Computed values

Crystal & Space group & System & Theory & Remark & Result \\
\hline
VSnO$_{4}$ & P$\bar{4}$2$_{1}$m, no. 113 & 2 + 2 superlattice & LAK & doubtful & effective mass of electrons 5.16 m₀ \\
HfTiPd$_{2}$Ni$_{2}$Al$_{2}$ & P$\bar{4}$m2, no. 115 & 1 + 1 superlattice & DFT-PBEsol & - & enthalpy of formation -0.69 eV per atom \\
RbNdS$_{2}$ & R$\bar{3}$m, no. 166 & - & PBEsol+SOC & - & net spin moment 0.74 μ_B/atom \\
Zr4Ni & I4/m & - & DFT (LDA) & doubtful: it includes the strain energy of another functional's geometry & enthalpy of formation -0.08 eV per atom \\
Cu2GeTeSe2 & Cmc21 & - & PET-OMat-S (machine-learned potential) & - & bulk modulus K 55 GPa \\
K2AlRhSeS3 & Cm & 1 + 1 superlattice & hybrid DFT (HSE06) & - & mean separation ⟨d⟩ between rhodium and its 6 closest neighbors 2.441 angstrom; mean separation ⟨d⟩ between aluminum and its 6 closest neighbors 2.473 angstrom \\
NaCuClI & P3m1 & - & RPA@r2SCAN & - & enthalpy of formation -1.19 eV per atom \\
Ti$_{4}$MnCr & Cmmm, no. 65 & 1 + 1 superlattice & DFT-PBEsol & - & calculated band gap 0.00 eV \\